Calculated properties

α-cristobalite SiO₂(101) with 4.9 NH₂ per nm², etch step (*O)SiF3 + HF(g) → *OH + SiF4(g) (HF breaking the last Si-O back bond; once the site has reacted with 2 HF), in-plane cell area of 1.63 nm² by transition-state theory on RPBE//r²SCAN+rVV10 (remark: r2SCAN+rVV10 missed its lab check on barriers; the surface is metastable, as it has a lower form) => log10 of the rate of passage through the TS in s⁻¹ per free site from the gas-phase reactant at 1 Torr and 250 °C -6.9, log10 of the rate of passage through the TS in s⁻¹ per free site from the gas-phase reactant at 1 Torr and 600 °C -3.3, log10 of the forward rate constant (s⁻¹) at 25 °C, starting from the adsorbed reactant -10.5, log10 of the forward rate constant (s⁻¹) at 250 °C, starting from the adsorbed reactant -0.7, log10 of the forward rate constant (s⁻¹) at 600 °C, starting from the adsorbed reactant 4.6